| compound | space group | method | remark | highest optical phonon frequency at Γ [cm-1] |
|---|---|---|---|---|
| monoclinic NaAlMo<sub>2</sub>O<sub>8</sub> (sodium aluminum molybdate) | P2 | PET-MAD-S 1.6 (machine-learned potential) | without LO-TO splitting | 898 |